DFT results

Task: estimate the r²SCAN result for VCrSe4 (P2/m).
Answer: density of electronic states g(E) within roughly 0.4 eV on either side of the Fermi level 0.510 states/eV per atom, near-E_F spin polarization 68.45 % and highest spin moment of any atom 2.795 μ_B

Q: What does r²SCAN give for SiMoO5 (C2/c)?
A: The m_e* is 1.10 m₀.

Q: What does r²SCAN give for SrPb2Br5Cl (Cm)?
A: The mean distance d_avg of the 6 nearest atoms from the Sr site is 3.036 Å.

Task: estimate the MACE-MPA-0 (machine-learned potential) result for AgCu2AsSe4 (Pmn2_1).
Answer: bulk modulus B_0 49 GPa

Q: What does PBEsol give for ZrRu3Si2 (P6/mmm)?
A: The bulk modulus B_0 is 227 GPa.

Task: estimate the GLLB-SC result for Tl2HfBr6 (thallium hafnium bromide) (C2/m) (remark: doubtful).
Answer: m_e* 1.67 m₀

Q: What does PBEsol give for Y2CuO2 (I4/mmm) (lattice parameters set to Y2AuO2 values)?
A: The lowest zone-centre optic mode frequency (negative when imaginary) is 65.86 cm-1.

Q: What does PET-OMAD-S (machine-learned potential) give for MoPt2-type WPt2 (12 GPa)?
A: The lowest zone-centre optic mode frequency (negative when imaginary) is 118.0 cm-1.

Q: What does SevenNet-0 (machine-learned potential) give for CdLaLuSiO6 (R3)?
A: The second-order elastic constant C44 is 44.45 GPa, the Poisson's ratio (Voigt–Reuss–Hill average) is 0.337, the longitudinal wave velocity of the polycrystalline aggregate is 5.440 km/s, the polycrystalline shear wave velocity is 2.697 km/s and the θ_D from the mean sound velocity is 390.2 K.

Q: What does HISS give for TaVCu6Zn4 (I4/mmm)?
A: The mean atomic volume is 13.2 Å^3/atom.

Task: estimate the LDA result for ZnCdSi2P3As (P1) (remark: doubtful).
Answer: m_e* 0.49 m₀

Q: What does rVV10 give for BiSbAs2 (R3m) (+1% [1-100] uniaxial strain)?
A: The mean atomic volume is 30.1 Å^3/atom.

Q: What does PBEsol give for NiCuSn4 (P4/mmm) (+3.6% [110]/[001] shear strain) (remark: without LO-TO splitting)?
A: The maximum zone-center phonon frequency (no LO-TO splitting) is 177 cm-1.

Task: estimate the MACE-MPA-0 (machine-learned potential) result for ordered Ge0.25Sn0.125Si0.625 (Cm).
Answer: highest zone-center phonon frequency of the computed cell 384.5 cm-1 and ΔH_mix relative to GeSi3 (Cmme) and GeSn3 (Cmme) 57.47 meV atom⁻¹

Task: estimate the HSE06 result for V3Fe (Pm-3n) (-2.25% (001) biaxial strain, out-of-plane dimension fixed) (remark: without LO-TO splitting).
Answer: maximum zone-center phonon frequency (no LO-TO splitting) 398 cm-1

Q: What does rVV10 give for ZrTe (zirconium monotelluride) (P4/nmm) ((001)-plane biaxial strain: +2.4%)?
A: The strain energy per atom is 16.62 meV atom⁻¹ and the mean in-plane normal stress in the tension-positive convention is 4.079 GPa.

Q: What does HISS+SOC give for Na2HfTeO6 (R-3)?
A: The mean atomic volume is 11.7 Å^3/atom.

Task: estimate the LDA result for SnGe3C2 (P3m1) (remark: without LO-TO splitting).
Answer: maximum zone-center phonon frequency (no LO-TO splitting) 655 cm-1

Q: What does OFR2 give for Pd3Ag2Sn (P2/m)?
A: The mean atomic volume is 16.2 Å^3/atom.

Task: estimate the PET-MAD-S 1.6 (machine-learned potential) result for HfAuAl (F-43m).
Answer: longitudinal wave velocity of the polycrystalline aggregate 4.125 km/s, polycrystalline shear wave velocity 1.891 km/s and θ_D from the mean sound velocity 232.5 K

Task: estimate the PBEsol result for ZrNbMo2N4 (Pmm2).
Answer: density of electronic states g(E) within roughly 0.2 eV on either side of the Fermi level 0.285 states/eV per atom, Voigt–Reuss–Hill shear modulus 188.5 GPa, isotropic Young's modulus in the Voigt–Reuss–Hill (VRH) scheme 476.6 GPa, Poisson's ratio (Voigt–Reuss–Hill average) 0.264, longitudinal wave velocity of the polycrystalline aggregate 8.251 km/s and polycrystalline shear wave velocity 4.669 km/s

Q: What does HSE06 give for Sr3Fe2PbO9 (P-3m1)?
A: The density of electronic states g(E) within roughly 0.4 eV on either side of the Fermi level is 0.067 states/eV per atom, the near-E_F spin polarization is 99.01 % and the highest spin moment of any atom is 3.637 μ_B.

Q: What does rVV10 give for Ga2Te4S (C2/m) (remark: doubtful: the cell and its end members may not have kept one structure)?
A: The ΔH_mix relative to Ga2Te5 (C2/m) and Ga2S5 (C2/m) is 99.23 meV atom⁻¹.

Task: estimate the rMS-RPBEl result for zinc-blende gallium(III) nitride ((001)-plane biaxial strain: -1.6%).
Answer: calculated E_g 1.72 eV
In the lab, unstrained GaN (zincblende, F-43m) shows a band gap of 3.3 eV (0 K).